crystal & symmetry & method & electronic density of states near the Fermi level (within about 0.4 eV) [states/eV per atom] \\
\hline
PtSeTe & P-3m1 & LDA & 0.384 \\